First-principles data

Compound; Space group; Case; Theory; Result
Al2B4N3P3; C222; +3% uniaxial strain along [100]; r2SCAN; "longest center-to-vertex distance in the P coordination polyhedron 2.279 Å; mean lateral strain ε_lat -0.819 %"
As7P5Ru3; P1; -; r2SCAN; longest center-to-vertex distance in the P coordination polyhedron 2.464 Å
RuPSe; P21/c; +0.75% biaxial strain in the (001) plane; r2SCAN; "longest center-to-vertex distance in the P coordination polyhedron 2.410 Å; strain component in the direction normal to (001) -0.312 %"
WP2; C2/m; -3% biaxial strain in the (100) plane; r2SCAN; "longest center-to-vertex distance in the P coordination polyhedron 2.743 Å; strain component in the direction normal to (100) 1.844 %"
AsIn4NPSb; Cm; +1.5% uniaxial strain along [010]; r2SCAN; "longest center-to-vertex distance in the P coordination polyhedron 2.595 Å; mean lateral strain ε_lat -0.431 %"
KRbMg3GeP4; P2; -1.2% uniaxial strain along [001]; HSE06; "longest center-to-vertex distance in the P coordination polyhedron 2.673 Å; mean lateral strain ε_lat 0.305 %"
IrSbP; P21/c; +1.5% biaxial strain in the (001) plane; r2SCAN; "longest center-to-vertex distance in the P coordination polyhedron 2.583 Å; strain component in the direction normal to (001) -0.721 %"
InGa3PSb2As; Pmm2; -2% uniaxial strain along [001]; HSE06; "longest center-to-vertex distance in the P coordination polyhedron 2.560 Å; mean lateral strain ε_lat 0.645 %"
AlGa3P2Sb2; Cmm2; +3% uniaxial strain along [001]; HSE06; "longest center-to-vertex distance in the P coordination polyhedron 2.442 Å; mean lateral strain ε_lat -0.862 %"
silver diphosphide (AgP2); P2_1/c; +2% biaxial strain in the (100) plane; r2SCAN; "longest center-to-vertex distance in the P coordination polyhedron 2.721 Å; strain component in the direction normal to (100) -1.379 %"
Ge4RuP4; P1; +1.5% biaxial strain in the (001) plane; HSE06; "longest center-to-vertex distance in the P coordination polyhedron 2.416 Å; strain component in the direction normal to (001) -0.929 %"
AgPS; Pnma; +2.4% biaxial strain in the (001) plane; r2SCAN; "longest center-to-vertex distance in the P coordination polyhedron 2.418 Å; strain component in the direction normal to (001) -2.450 %"
monoclinic nickel diphosphide; -; +1.5% biaxial strain in the (010) plane; r2SCAN; "longest center-to-vertex distance in the P coordination polyhedron 2.236 Å; strain component in the direction normal to (010) -0.544 %"